First-principles data

With PET-OMAD-S (machine-learned potential), we obtain for a bismuth dopant on a selenium site (BiSe) in Zn$_{2}$Mg$_{2}$SeTe$_{3}$ [Pm] (1/4 substitution) a ΔE$_{sub}$ of 2.0 eV. With r2SCAN+SOC, we obtain for a silver dopant on a ruthenium site (AgRu) in Co$_{3}$RuLa$_{2}$ [P6$_{3}$/mmc] (1/6 substitution) a ΔE$_{sub}$ of 0.7 eV. With LDA, we obtain for a gallium dopant on a copper site (GaCu) in stannite HgCu$_{2}$SiTe$_{4}$ (1/8 substitution) (remark: doubtful: it includes the strain energy of another functional's geometry) a ΔE$_{sub}$ of 1.1 eV. With PET-OMat-S (machine-learned potential), we obtain for an iron dopant on a molybdenum site (FeMo) in A15 Mo$_{3}$Ge [Pm$\bar{3}$n] (1/24 substitution) a ΔE$_{sub}$ of 0.9 eV. With PET-OMat-S (machine-learned potential), we obtain for a calcium dopant on a barium site (CaBa) in CuIrBa [C2/m] (1/12 substitution) a ΔE$_{sub}$ of -0.1 eV. With MACE-MPA-0 (machine-learned potential), we obtain for K incorporated on the Rb sublattice in Cs$_{3}$RbHg$_{2}$Sn$_{2}$ [#6] (1 in 4) a ΔE$_{sub}$ of 0.0 eV. Calculations on a lithium dopant on a cobalt site (LiCo) in CoTiSi [P$\bar{6}$2m] (1/9 substitution) with TM (remark: doubtful: it includes the strain energy of another functional's geometry) yield a ΔE$_{sub}$ of 1.4 eV. With HSE06, we obtain for a gallium dopant on a cadmium site (GaCd) in ordered Cd$_{0.5}$Hg$_{0.5}$Te [I$\bar{4}$2d] (1/8 substitution) (remark: doubtful: it includes the strain energy of another functional's geometry) a ΔE$_{sub}$ of 1.1 eV.